First-principles data

* La-doped polar orthorhombic Hf$_{0.5}$Zr$_{0.5}$O$_2$ (Pca2₁) with La on 12.5% of cation sites and charge-compensating vacancies on 3.12% of O sites, in-plane cell vectors of the polar phase's (001) plane scaled by -2% biaxial strain, own orientation of lowest energy, one special quasi-random Hf$_{14}$Zr$_{14}$La$_4$O$_{62}$ cell: HSE06 on r2SCAN+rVV10 geometries (remark: not checked against measurements) energy difference ΔE w.r.t. the monoclinic (m) film -16.6 meV per formula unit
* CdSe in P63mc, I on Se's site at the I2 stacking fault on (0001), charge +1: PBEsol on rescaled r2SCAN geometries (VASP) (remark: not checked against measurements; uncertain by about 0.01 eV from the potential step across the fault) dopant segregation energy at the site closest to the fault plane, taken from the side of the polar fault with the lower dopant energy, negative values meaning segregation is favored 0.019 eV, dopant segregation energy at the most favorable site near the fault, taken from the side of the polar fault with the lower dopant energy, negative values meaning segregation is favored 0.004 eV
* rutile SnO$_2$ in P4$_2$/mnm, tetragonal, magnesium replacing tin ($\mathrm{Mg_{Sn}}$), spin state with total moment 1 μB for defect charge -1 and 0 μB for defect charge -2: r2SCAN + one-dimensional multiphonon theory with HSE06 coupling (remark: other routes probably dominate; such values missed their lab check badly, and real capture can be far faster) direct multiphonon electron capture cross-section at 300 K, charge state -1 1.5e-24 cm²
* the reaction Ru(dmbd)(CO)3* → Ru(CO)3* + dmbd* on Ru(0001) precovered with 7.5 NH per nm², 1.59 nm² cell, dmbd: 2,3-dimethylbutadiene: harmonic transition-state theory on r2SCAN+rVV10//rev-vdW-DF2 (remark: the same calculation in rev-vdW-DF2 missed its lab check on clean surfaces' barriers; the layer has a lower arrangement that the search missed; a lower path may have been missed; only an estimate, as no saddle converged; may be too fast, as any rise to the separated fragments isn't counted) log10 of the reactive uptake coefficient at 300 °C, excluding site blocking by the layer 0.0
* β-Ga2O3 in C2/m, Li on Ga's site next to Li on Ga's site, charge 0, on the Ga site with 4 O at 1.84 to 1.87 Å, atom: O with 1 Li at 1.85 Å and 2 Ga at 1.87 Å, 1.8 Å from the defect: DFT-r2SCAN ground-state q$_{Bader}$(O) -1.34 e, O Bader charge variation ΔQ with respect to the perfect lattice -0.04 e
* As$_2$Se$_3$ (amorphous), reaction As-Se + HF → As-F + H-Se of one molecule with one As-Se bond, representative scissile bond of 2.4 Å, attacked As center 3-fold coordinated by Se, departing Se 2-fold by As with a bond angle of 100°: r2SCAN+rVV10 (remark: this method missed its lab check on reaction energies; a learned potential made the glass) reaction energy relative to the gas-phase molecule and the pristine glass (negative = exothermic) 0.40 eV
* TiSi$_2$ (titanium silicide) in Cmcm, orthorhombic, $\mathrm{Pd_{i}}$ diffusion, a < c < b: DFT-r2SCAN (remark: not checked against measurements) migration barrier within the (010) plane 2.54 eV, upper bound on the 3D migration barrier 3.52 eV, highest saddle-point energy along the Pd diffusion path relative to bulk Pd 4.12 eV
* a-Al$_2$O$_3$ with Pt(111) top and bottom electrodes, O atom (bonded to 3 Al at 1.81 to 1.84 Å; 4.4 Å into the amorphous Al2O3 from the electrode's outer plane) in a stack: DFT-r2SCAN (remark: one small model of the interface) Bader partial charge q of oxygen (ground state) -1.73 e, number of electrons gained by the core-ionized atom in bands within ~1 eV of E$_F$ 0.00
* gaseous SnMe3(OCH2CF3), name: trimethyl(2,2,2-trifluoroethoxo)tin: G0W0@ωB97X-D3(BJ)//ωB97X-D3(BJ) (remark: not checked against measurements) binding energy of occupied level 14, counted from the highest, with levels of like energy grouped 16.8 eV, binding energy of occupied level 15, counted from the highest, with levels of like energy grouped 18.6 eV, binding energy of occupied level 16, counted from the highest, with levels of like energy grouped 20.0 eV, binding energy of occupied level 17, counted from the highest, with levels of like energy grouped 21.9 eV, binding energy of occupied level 18, counted from the highest, with levels of like energy grouped 22.2 eV, binding energy of occupied level 19, counted from the highest, with levels of like energy grouped 22.7 eV
* interstitial H defect in the near-interface region of an amorphous Al$_2$O$_3$/bixbyite In$_2$O$_3$(001) stack, 0.4 Å inside a-Al$_2$O$_3$ from interface 2, coordinated by 1 O (q = +1) or 1 In (q = -1): DFT-r2SCAN (remark: one site in one model; shallow levels aren't counted) energetically favoured charge state throughout the energy gap of In$_2$O$_3$ in the bixbyite structure 1 e
* diffusion of the pair of substitutional Cl and a vacancy on Si sites along the coincidence interface of tetragonal MoSi2(110) with Ta-terminated WC-type TaN(0001), matched at 4:9 surface cells, rotated by 0.1°, TaN strained by 2.8% and 2.5%: DFT-PBEsol (remark: the same calculation in r2SCAN missed its lab check; an idealized interface) defect segregation energy with respect to bulk MoSi$_2$ (negative = bound) -2.10 eV
* 4-atom Zn cluster on CH$_3$-terminated Si(111), with one CH$_3$ per top-layer Si atom, lowest-energy isomer identified, without surface reaction: r2SCAN+rVV10 (remark: this method missed its lab check; may include a change of the surface itself) reaction energy for cluster(N) → cluster(N−1) + isolated adatom, all adsorbed 0.78 eV
* protolytic ligand substitution of In(CH₃)₃(g) with (CH₃)₂NNH₂(g) that produces In(CH₃N(CH₃)NH)(CH₃)₂(g) and releases CH₄(g): PBE0-D3(BJ)//ωB97X-D3(BJ) (remark: the same calculation in ωB97M-V missed its lab check on activation energies) enthalpy of the singlet transition state relative to the separated reactants at 298 K 51.0 kJ mol⁻¹
* tantalum-doped GeO$_2$ in the rutile (P42/mnm) structure (Ta on 2.08% of Ge sites, 7.5×10²⁰ Ta atoms per cm³), periodic charge-neutral doping, pristine r2SCAN lattice constants, SOC not included: DFT-r2SCAN (remark: the same calculation in HSE06 missed its lab check; dopant states pin the Fermi level, so the carrier count is an estimate) m*$_{opt}$ ∥ c (undoped host, rigid bands, same n) 0.281 m0, free-carrier optical mass for light polarized perpendicular to c (rigid-band host, equal electron concentration) 0.356 m0
* monoclinic HfO2 in P21/c, Ta on Hf's site next to interstitial H, charge +1, spin 1/2, about C1 symmetry, nucleus: Hf with 7 O at 2.04 to 2.24 Å, 3.41 Å from the atom with the most spin: DD-PBE0 on HSE06 geometries (remark: this charge is never the stable one) atomic spin population (Voronoi partitioning) 0.004 electrons
* the product complex of the gas-phase ligand exchange Ta(CH3)F4 + Al(CH3)3 → Ta(CH3)2F3 + Al(CH3)2F, singlet: ωB97X-D3(BJ) r_Al–F (bond formed during the reaction) 1.79 Å, Mayer bond index of the Al-F bond that the reaction creates 0.63